Formula & Symmetry & Case & Method & Remark & Nominal tensile strain at the stress maximum [%] \\
\hline
BN & P63mc & wurtzite structure, in tension along [0001], other stresses relaxed & r²SCAN & not checked against measurements & 8.8 \\
W & Pm-3n & A15 structure, in tension along [111], other stresses relaxed & PBEsol & not checked against measurements; the structure may change to another form before the highest stress; the functionals may not fail in the same way & 35 \\
cubic palladium & Fm$\bar{3}$m & under [100] uniaxial tensile stress & PBEsol & not checked against measurements; in r2SCAN an instability sets in before the peak & 37.5 \\
rhombohedral antimony telluride & R$\bar{3}$m & tetradymite structure, uniaxial tension along [0001], other stresses relaxed & optB88-vdW & not checked against measurements & 10.8 \\
rhombohedral germanium telluride & R3m & polar rhombohedral phase, tension in the [2$\bar{1}$$\bar{1}$3] direction, other stresses zero & RPBE & not checked against measurements; the functionals may not fail in the same way & 8.7 \\
Pd2Al3 & P-3m1 & D513 structure, in tension along [10-10], other stresses relaxed & RPBE & not checked against measurements & 20 \\
cubic barium zirconate & Pm$\bar{3}$m & cubic perovskite, uniaxial tensile stress along [100], all other stress components zero & PBEsol & not checked against measurements; in r2SCAN an instability sets in before the peak & 22.5 \\
RuAl & Pm-3m & in tension along [210], other stresses relaxed & r²SCAN & not checked against measurements; in r2SCAN an instability sets in before the peak & 19.7 \\
cubic niobium carbide & Fm$\bar{3}$m & under [100] uniaxial tensile stress & RPBE & not checked against measurements; in r2SCAN an instability sets in before the peak & 15 \\
TiO2 & I41/amd & anatase structure, in tension along [110], other stresses relaxed & r²SCAN & not checked against measurements; in r2SCAN an instability sets in before the peak & 42.5 \\